[vdW-DF3-opt1] Al3AsSb2 (P63mc): calculated smallest direct gap = 0.284 eV